{"formula": "a-Ir8Ta38W54", "xc": "r2SCAN meta-GGA", "remark": "a learned potential made the glass; some cells are partly ordered; this method failed its lab check", "total thermal conductivity κ_tot at 600 K [W/(m·K)]": 11.0}
{"formula": "melt-quenched amorphous In0.4O0.6", "case": "v_In, mean over sites", "xc": "HSE06 hybrid DFT", "remark": "this method missed its lab check; a learned potential made the glass; often inside a band", "vertical defect level above E_v, charge state -2 to -3 [eV]": 2.97, "vertical charge transition level below the CBM, charge -2 to -3 [eV]": -0.85}
{"formula": "melt-quenched amorphous Al2O3-Y2O3-SiO2-Ta2O5 (31.6 mol% Y2O3, 24.6 mol% SiO2 and 7 mol% Ta2O5, balance Al2O3)", "xc": "HSE06 hybrid DFT", "remark": "a learned potential made the glass", "computed bandgap with tail states [eV]": 5.304}
{"formula": "melt-quenched amorphous Ga0.3In0.1Te0.6", "xc": "r2SCAN+rVV10", "remark": "a learned potential made the glass", "vibrational specific heat (harmonic, T = 500 K) [J g⁻¹ K⁻¹]": 0.226, "vibrational specific heat (harmonic, T = 600 K) [J g⁻¹ K⁻¹]": 0.227}
{"formula": "melt-quenched amorphous Ta2O5-Al2O3-Nb2O5-SiO2 (17.6 mol% Al2O3, 14.8 mol% SiO2 and 11.1 mol% Nb2O5, balance Ta2O5)", "xc": "r2SCAN+rVV10", "remark": "a learned potential made the glass", "mean Born charge of Al [e]": 3.22, "mean Born charge of Nb [e]": 6.18, "mean Born charge of O [e]": -2.29, "mean Born charge of Si [e]": 3.72, "mean Born charge of Ta [e]": 5.79}
{"formula": "amorphous La2Hf2O7", "case": "interstitial F, mean over sites", "xc": "r2SCAN meta-GGA", "remark": "the same calculation in HSE06 failed its lab check; a learned potential made the glass", "acceptor ionization energy (0/-1) [eV]": 0.25}
{"formula": "melt-quenched amorphous Hf0.89Zr0.11O2", "xc": "r2SCAN+rVV10", "remark": "a learned potential made the glass", "material density [g/cm³]": 9.02}
{"formula": "melt-quenched amorphous Ga6Ge32Sb13Se49", "xc": "a learned potential", "mass density ρ_m [g/cm³]": 4.871, "atom density [atoms/nm³]": 35.793, "average coordination": 3.051}
{"formula": "melt-quenched amorphous As19S73Te8", "xc": "r2SCAN+rVV10", "remark": "a learned potential made the glass", "vibrational specific heat (harmonic, T = 500 K) [J g⁻¹ K⁻¹]": 0.500, "vibrational specific heat (harmonic, T = 600 K) [J g⁻¹ K⁻¹]": 0.506}
{"formula": "melt-quenched amorphous Si0.95Al0.05OxNy (N/(N+O) = 0.5)", "xc": "r2SCAN+rVV10", "remark": "a learned potential made the glass", "vibrational specific heat (harmonic, T = 100 K) [J g⁻¹ K⁻¹]": 0.198, "vibrational specific heat (harmonic, T = 150 K) [J g⁻¹ K⁻¹]": 0.351, "vibrational specific heat (harmonic, T = 200 K) [J g⁻¹ K⁻¹]": 0.489, "vibrational specific heat (harmonic, T = 250 K) [J g⁻¹ K⁻¹]": 0.608, "vibrational specific heat (harmonic, T = 300 K) [J g⁻¹ K⁻¹]": 0.709, "vibrational specific heat (harmonic, T = 400 K) [J g⁻¹ K⁻¹]": 0.862}
{"formula": "amorphous As20Ge15Se45Te20", "xc": "r2SCAN+rVV10", "remark": "a learned potential made the glass", "vibrational specific heat (harmonic, T = 500 K) [J g⁻¹ K⁻¹]": 0.282, "vibrational specific heat (harmonic, T = 600 K) [J g⁻¹ K⁻¹]": 0.283}
{"formula": "melt-quenched amorphous Ge15S85", "xc": "r2SCAN+rVV10", "remark": "a learned potential made the glass; this method failed its lab check; its conductivities tend to be low", "κ_AF at 100 K [W/(m·K)]": 0.137, "κ_AF at 150 K [W/(m·K)]": 0.150, "κ_AF at 200 K [W/(m·K)]": 0.156, "κ_AF at 250 K [W/(m·K)]": 0.159, "κ_AF at 400 K [W/(m·K)]": 0.163, "κ_AF at 500 K [W/(m·K)]": 0.165}
{"formula": "amorphous As11Te50Se39", "xc": "r2SCAN+rVV10", "remark": "a learned potential made the glass", "vibrational specific heat (harmonic, T = 100 K) [J g⁻¹ K⁻¹]": 0.193, "vibrational specific heat (harmonic, T = 150 K) [J g⁻¹ K⁻¹]": 0.216, "vibrational specific heat (harmonic, T = 200 K) [J g⁻¹ K⁻¹]": 0.227, "vibrational specific heat (harmonic, T = 250 K) [J g⁻¹ K⁻¹]": 0.232, "vibrational specific heat (harmonic, T = 300 K) [J g⁻¹ K⁻¹]": 0.235, "vibrational specific heat (harmonic, T = 400 K) [J g⁻¹ K⁻¹]": 0.238}
{"formula": "melt-quenched amorphous Sr0.2Ti0.2O0.6", "case": "S_O, mean over sites", "xc": "HSE06 hybrid DFT", "remark": "this method missed its lab check; a learned potential made the glass", "vertical defect level above E_v, charge state +1 to 0 [eV]": 3.11, "vertical charge transition level below the CBM, charge +1 to 0 [eV]": 1.70, "vertical defect level above E_v, charge state 0 to +1 [eV]": 0.29, "vertical charge transition level below the CBM, charge 0 to +1 [eV]": 4.52, "vertical defect level above E_v, charge state -1 to 0 [eV]": 2.92, "vertical charge transition level below the CBM, charge -1 to 0 [eV]": 1.88}
{"formula": "a-Mg0.7Cu0.3", "xc": "r2SCAN meta-GGA", "remark": "a learned potential made the glass; this method failed its lab check", "κ_e + κ_ph at 300 K [W/(m·K)]": 11.4, "electronic thermal conductivity at 300 K [W/(m·K)]": 10.8, "lattice thermal conductivity at 300 K [W/(m·K)]": 0.60}
{"formula": "a-Ni51P11Ta24Zr14", "xc": "r2SCAN meta-GGA", "remark": "a learned potential made the glass; this method failed its lab check", "total thermal conductivity κ_tot at 600 K [W/(m·K)]": 8.39}